1. (NH2 + H)/AlN(10-10) (one Al-NH2 bond per top Al, one N-H bond per top N), Al atom (bonded to 3 Cl, and to 2 N of the surface) of intact adsorbed AlCl3, θ = 1.08 nm⁻²: HSE06 ΔSCF on r²SCAN+rVV10 geometries (remark: not checked against measurements) Al 2p3/2 chemical shift referenced to the aluminum atom bonded to 3 Cl in the free AlCl3 molecule -4.26 eV
2. hydroxylated alpha-phase Al2O3 (0001) with 15.3 × 10¹⁴ bridging OH groups per cm², Al atom (in C4H10AlO; bonded to O and C, and to 3 O of the surface) of the adsorbed product of the step O-H* + AlMe2(OiPr) → O-AlMe(OiPr)* + CH4, θ = 0.73 nm⁻²: HSE06 ΔSCF on r²SCAN+rVV10 geometries (remark: not checked against measurements; the product may have lower forms) Al 2p3/2 XPS chemical shift with respect to Al bound to O and 2 C in gas-phase dimethylaluminium isopropoxide -1.96 eV
3. clean (010)-oriented NiSi surface (Pnma convention, b shorter than a and c), Al atom (bonded to 2 C, and to Si of the surface) of intact adsorbed AlHMe2, θ = 0.89 nm⁻²: RPBE ΔSCF on r²SCAN+rVV10 geometries (remark: not checked against measurements; the thin slab distorts; the surface is metastable, as it has a lower form; partly dissociated, with a bond stretched by over 18%; at best metastable, as a reacted form is lower) core-level Al 2p3/2 binding-energy shift (relative to Al bonded to H and 2 C in gaseous AlHMe2, after adding the adsorbate-free surface's work function) -2.63 eV
4. zinc-blende ZnS(110) at one H2S per top Zn, of which 1/3 have split into SH and H, Al atom (in C2H6Al; bonded to 2 C, and to 2 S of the surface) of the adsorbed product of the step S-H* + AlMe3 → S-AlMe2* + CH4, θ = 0.82 nm⁻²: r²SCAN ΔSCF on r²SCAN+rVV10 geometries (remark: not checked against measurements; the surface is metastable, as it has a lower form; the product may have lower forms) Al 2p3/2 BE shift from Al bound to 3 C in gas-phase TMA -1.43 eV, initial state contribution to the Al 2p3/2 XPS shift relative to Al bonded to 3 C in trimethylaluminium vapour 0.32 eV, screening contribution to the Al 2p3/2 binding-energy shift relative to gas-phase TMA (Al bonded to 3 C) -1.75 eV